## germania [R32]
r2SCAN meta-GGA results
mean net atomic charge of Ge from Bader analysis: 2.56 e
mean net atomic charge of O from Bader analysis: -1.28 e

## Al4Cu9Sr [I4/mcm]
r2SCAN meta-GGA results
unscreened plasma frequency: 4.38 eV
√⟨v_F²⟩: 4.92 ×10⁵ m/s
λ × ρ0: 13.6 ×10⁻¹⁶ Ω m²
minimum unscreened plasma frequency: 3.95 eV
maximum plasma frequency: 5.13 eV
product of resistivity and electron mean free path along the most favourable axis: 10.2 ×10⁻¹⁶ Ω m²

## Ba6I3PSe2 [C2/m]
r2SCAN+rVV10 results
distance between the nearest barium and phosphorus atoms: 3.16 Å
distance between the nearest barium and selenium atoms: 3.25 Å
distance between the nearest barium and iodine atoms: 3.55 Å

## N3PSm [C2/c]
r2SCAN meta-GGA results
electron mass 8° off the ab-plane normal: 0.48 m0
b-axis electron effective mass: 2.9 m0
electron effective mass me* at 8° from a: 3.9 m0

## Fr2VOF4·H2O [C2/c]
HSE06 hybrid DFT results
calculated electronic band gap: 4.15 eV

## MnNi5Sb [P4/mmm]
r2SCAN meta-GGA results
Fermi-level DOS including spin-orbit effects: 0.63 per eV per atom

## Ga2Pd5Y [Immm]
r2SCAN meta-GGA results
number of electrons in occupied 4d states per Y atom: 1.7
centroid of the occupied Y 4d PDOS (EF = 0): -2.58 eV
number of electrons in occupied 4d states per Pd atom: 9.3
centroid of the occupied Pd 4d PDOS (EF = 0): -3.14 eV
number of electrons in occupied 4s states per Ga atom: 1.2
centroid of the occupied Ga 4s PDOS (EF = 0): -6.87 eV

## full-Heusler Co2HfSn
r2SCAN meta-GGA results
number of electrons in occupied 3d states per Co atom: 7.9
centroid of the occupied Co 3d PDOS (EF = 0): -2.03 eV
number of electrons in occupied 5d states per Hf atom: 3.3
centroid of the occupied Hf 5d PDOS (EF = 0): -2.80 eV
number of electrons in occupied 5s states per Sn atom: 1.2
centroid of the occupied Sn 5s PDOS (EF = 0): -8.84 eV